formula; case; method; remark; difference between the numbers of majority- and minority-spin electrons at 1.4 Å; difference between the numbers of majority- and minority-spin electrons at 1.5 Å; difference between the numbers of majority- and minority-spin electrons at 1.6 Å; difference between the numbers of majority- and minority-spin electrons at 1.8 Å; difference between the numbers of majority- and minority-spin electrons at 2 Å; difference between the numbers of majority- and minority-spin electrons at 2.2 Å
an isolated pair of neutral Se and Zr atoms; lowest electronic state found, spin-unrestricted; scalar-relativistic CCSD(T); unlike r2SCAN's; 2; 0.00; 0.00; 0.00; 0.00; 0.00